Simulation summary

crystal  symmetry  functional  E_form [eV/atom]
AuAlSn  P4/nmm  r2SCAN  -0.23
CsAgTcBr6  P312  r²SCAN+rVV10  -0.85